Computed values

With LAK on r2SCAN geometries, we obtain for a Ga atom (neighbours O at 1.84, 1.85, 1.86 and 1.88 Å; nearest metal Zn at 3.12 Å; 4.6 Å from the defect) at an O vacancy (charge +1; the missing O was bonded to 1 In and 3 Zn; nearest metals Zn at 1.9 Å, Zn at 2.0 Å, In at 2.2 Å, Zn at 2.4 Å and Ga at 3.4 Å) in amorphous-phase InGaZnO4 (remark: not checked against measurements; a learned potential made the glass; it may ionize in a larger cell; the isotropic part lacks core polarization; this form is never the stable one in HSE06) an isotropic ⁶⁹Ga hyperfine coupling of 126 MHz, a principal ⁶⁹Ga hyperfine value (smallest in size) of 123 MHz, a principal ⁶⁹Ga hyperfine value (middle in size) of 124 MHz and a principal ⁶⁹Ga hyperfine value (largest in size) of 131 MHz.
Calculations on RuO4 adsorbed on a full inhibitor layer of acetic acid (bound by AcOH + OH* → C2H3O2* + H2O; 3.4 per nm²) on amorphous SiO2 film surface with an areal OH density of 4.1/nm² (1.45 nm² supercell) with optB88-vdW//r2SCAN+rVV10 (remark: not checked against measurements; one patch of a glass that a learned potential made; the slab has a lower form) yield a molecular adsorption energy (negative if bound) of -0.63 eV.
With transition-state theory on RPBE with PBEsol's prefactor, we obtain for an isolated Co adatom on Co-doped Ru(0001) (25% substitution in the first layer) (remark: not checked against measurements; the added element's arrangement is assumed) a rate per path of hopping in the easiest direction (25 °C) of 1.7e+07 s⁻¹, a rate per path of hopping in the easiest direction (100 °C) of 1.9e+08 s⁻¹, a rate per path of hopping in the easiest direction (250 °C) of 3.1e+09 s⁻¹ and a rate per path of hopping in the easiest direction (400 °C) of 1.4e+10 s⁻¹.
Calculations on CH4 adsorbed on H-terminated Si(100)-(2×1) with one H per dimer atom (molecular adsorbate, areal density 0.85 nm⁻²) with r2SCAN+rVV10 yield a deformation energy of the surface of 0.00 eV, a deformation energy of the adsorbate of 0.00 eV, an interaction energy of the deformed adsorbate and surface of -0.12 eV, a nonlocal dispersion term of the adsorption energy of -0.09 eV, a zero-point energy change on adsorption of 0.03 eV and a highest harmonic wavenumber of the adsorbate of 3146 cm-1.
Calculations on a C atom (bonded to H and 3 F) of intact adsorbed CHF3 on am-HfO2 with a surface OH concentration of 6.7 per nm² (areal coverage of 0.84 per square nanometer) with PBEsol ΔSCF on r2SCAN+rVV10 geometries (remark: its lab check passed, but had no case like this; one small patch, and a learned potential made the glass) yield a core-level C 1s binding energy (from the vacuum level of the adsorbate-free surface, calibrated to one measured line) of 296.98 eV.